Calculated properties

[r2SCAN] GaNi2Si3 in P-4m2, H at an interstitial site (remark: in a cell of 12 atoms): binding energy of an extra hydrogen atom to the host lattice = -1.40 eV, relaxation volume of one H interstitial = 4.5 Å³
[r2SCAN] cubic gadolinia, H at an interstitial site: binding energy of an extra hydrogen atom to the host lattice = -1.98 eV, relaxation volume of one H interstitial = 5.1 Å³, change in the cell's net magnetic moment due to a single hydrogen interstitial = 1 μB
[r2SCAN] Y2NiSi in Amm2, interstitial H (remark: in a cell of 8 atoms): binding energy of an extra hydrogen atom to the host lattice = 0.90 eV, relaxation volume of one H interstitial = 2.7 Å³
[r2SCAN] HfMgAs2 in P-3m1, H at an interstitial site: binding energy of an extra hydrogen atom to the host lattice = -1.02 eV, relaxation volume of one H interstitial = 0.6 Å³, change in the cell's net magnetic moment due to a single hydrogen interstitial = 0.00 μB
[r2SCAN] Be12Cu3Pt2Ge in Imm2, H at an interstitial site: binding energy of an extra hydrogen atom to the host lattice = -1.32 eV, relaxation volume of one H interstitial = 4.2 Å³, change in the cell's net magnetic moment due to a single hydrogen interstitial = 0.00 μB
[r2SCAN] Pd8IrCo in Cmmm, H at an interstitial site: binding energy of an extra hydrogen atom to the host lattice = 0.11 eV, relaxation volume of one H interstitial = 2.6 Å³, change in the cell's net magnetic moment due to a single hydrogen interstitial = -0.54 μB, drop in the cell's total magnetization with one H atom added = 0.54 μB
[r2SCAN] Ga3Ni8Fe in P4/mmm, H at an interstitial site: binding energy of an extra hydrogen atom to the host lattice = 0.35 eV, relaxation volume of one H interstitial = 1.7 Å³, change in the cell's net magnetic moment due to a single hydrogen interstitial = -0.66 μB, drop in the cell's total magnetization with one H atom added = 0.66 μB
[r2SCAN] Be2NiCo in Fm-3m, H at an interstitial site (remark: in a cell of 16 atoms): binding energy of an extra hydrogen atom to the host lattice = -0.45 eV, relaxation volume of one H interstitial = 2.4 Å³
[r2SCAN] Ga3Zr in Pm-3m, H at an interstitial site: binding energy of an extra hydrogen atom to the host lattice = -1.19 eV, relaxation volume of one H interstitial = 6.5 Å³, change in the cell's net magnetic moment due to a single hydrogen interstitial = 0.00 μB
[r²SCAN+rVV10] zinc telluride (ZnTe) in F-43m, H at an interstitial site: binding energy of an extra hydrogen atom to the host lattice = -1.95 eV, relaxation volume of one H interstitial = 4.3 Å³, change in the cell's net magnetic moment due to a single hydrogen interstitial = 0.00 μB
[r2SCAN] Ga2IrCo in Fm-3m, H at an interstitial site: binding energy of an extra hydrogen atom to the host lattice = -1.01 eV, relaxation volume of one H interstitial = 5.0 Å³, change in the cell's net magnetic moment due to a single hydrogen interstitial = 0.07 μB
[r2SCAN] La4Pd3Cu in Pmm2, interstitial H (remark: in a cell of 16 atoms): binding energy of an extra hydrogen atom to the host lattice = 0.82 eV, relaxation volume of one H interstitial = -0.3 Å³
[r2SCAN] Ni6IrCu in P4/nmm, interstitial H: binding energy of an extra hydrogen atom to the host lattice = -0.03 eV, relaxation volume of one H interstitial = 2.0 Å³, change in the cell's net magnetic moment due to a single hydrogen interstitial = -0.50 μB, drop in the cell's total magnetization with one H atom added = 0.50 μB
[r2SCAN] GaZn8Ag12Pd12Sr12 in Pm-3m, H at an interstitial site: binding energy of an extra hydrogen atom to the host lattice = 1.06 eV, relaxation volume of one H interstitial = -2.5 Å³, change in the cell's net magnetic moment due to a single hydrogen interstitial = 0.00 μB
[r²SCAN+rVV10] BiNb18Sb10Te31 in P3m1, interstitial H: binding energy of an extra hydrogen atom to the host lattice = -1.09 eV, relaxation volume of one H interstitial = 4.0 Å³, change in the cell's net magnetic moment due to a single hydrogen interstitial = 0.00 μB
[r2SCAN] TiTc2Si in Fm-3m, interstitial H: binding energy of an extra hydrogen atom to the host lattice = -0.33 eV, relaxation volume of one H interstitial = 3.3 Å³, change in the cell's net magnetic moment due to a single hydrogen interstitial = 0.00 μB
[r2SCAN] HgPd8K3 in R3m, H at an interstitial site: binding energy of an extra hydrogen atom to the host lattice = 0.62 eV, relaxation volume of one H interstitial = 6.3 Å³, change in the cell's net magnetic moment due to a single hydrogen interstitial = 0.00 μB
[r2SCAN] Ni2ThY2 in C2/m, H at an interstitial site: binding energy of an extra hydrogen atom to the host lattice = 0.83 eV, relaxation volume of one H interstitial = 4.5 Å³, change in the cell's net magnetic moment due to a single hydrogen interstitial = 0.73 μB
[r2SCAN] RuB in P-6m2, interstitial H: binding energy of an extra hydrogen atom to the host lattice = -0.92 eV, relaxation volume of one H interstitial = 2.9 Å³, change in the cell's net magnetic moment due to a single hydrogen interstitial = 0.00 μB
[r²SCAN+rVV10] Sc4Bi3Sb in Pm-3m, interstitial H: binding energy of an extra hydrogen atom to the host lattice = -0.97 eV, relaxation volume of one H interstitial = 1.0 Å³, change in the cell's net magnetic moment due to a single hydrogen interstitial = 0.00 μB
[r2SCAN] VTa2C3 in C2/m, H at an interstitial site: binding energy of an extra hydrogen atom to the host lattice = -1.45 eV, relaxation volume of one H interstitial = 3.2 Å³, change in the cell's net magnetic moment due to a single hydrogen interstitial = 0.20 μB
[r2SCAN] Co5Ti in P4/mmm, H at an interstitial site: binding energy of an extra hydrogen atom to the host lattice = 0.13 eV, relaxation volume of one H interstitial = 1.0 Å³, change in the cell's net magnetic moment due to a single hydrogen interstitial = -0.97 μB, drop in the cell's total magnetization with one H atom added = 0.97 μB
[r2SCAN] Ta4TiC5 in I4/m, H at an interstitial site: binding energy of an extra hydrogen atom to the host lattice = -1.82 eV, relaxation volume of one H interstitial = 3.3 Å³, change in the cell's net magnetic moment due to a single hydrogen interstitial = 0.00 μB
[r²SCAN+rVV10] ordered LuSb0.25As0.75 in R-3m, H at an interstitial site (remark: in a cell of 24 atoms): binding energy of an extra hydrogen atom to the host lattice = -0.75 eV, relaxation volume of one H interstitial = 2.0 Å³
[PBEsol] Sc3V7C8 in I4/m, interstitial H: binding energy of an extra hydrogen atom to the host lattice = 1.35 eV, relaxation volume of one H interstitial = -0.2 Å³, change in the cell's net magnetic moment due to a single hydrogen interstitial = 0.00 μB
[r2SCAN] Ti2HfN3 in Cmcm, H at an interstitial site: binding energy of an extra hydrogen atom to the host lattice = -2.02 eV, relaxation volume of one H interstitial = 3.0 Å³, change in the cell's net magnetic moment due to a single hydrogen interstitial = 0.00 μB
[BEEF-vdW] Tb6Mg23 in Fm-3m, interstitial H (remark: 4f moments left out): binding energy of an extra hydrogen atom to the host lattice = 0.65 eV, relaxation volume of one H interstitial = 1.4 Å³, change in the cell's net magnetic moment due to a single hydrogen interstitial = 0.00 μB
[r2SCAN] hexagonal rhenium diboride, H at an interstitial site: binding energy of an extra hydrogen atom to the host lattice = -1.09 eV, relaxation volume of one H interstitial = 2.6 Å³, change in the cell's net magnetic moment due to a single hydrogen interstitial = 0.00 μB
[r2SCAN] Nb3Lu6C8 in P-31m, H at an interstitial site: binding energy of an extra hydrogen atom to the host lattice = 1.42 eV, relaxation volume of one H interstitial = -1.3 Å³, change in the cell's net magnetic moment due to a single hydrogen interstitial = -0.84 μB
[r2SCAN] tantalum nitride (TaN) in Pm, H at an interstitial site: binding energy of an extra hydrogen atom to the host lattice = -1.08 eV, relaxation volume of one H interstitial = 2.0 Å³, change in the cell's net magnetic moment due to a single hydrogen interstitial = 0.00 μB
[r²SCAN+rVV10] Pb3BiTe4 in Pm-3m, interstitial H (remark: sensitive to the k-mesh): binding energy of an extra hydrogen atom to the host lattice = -0.82 eV
[r2SCAN] Sr3Sc2Si3O12 in Ia-3d, interstitial H (remark: may include the filling of a band): binding energy of an extra hydrogen atom to the host lattice = -2.25 eV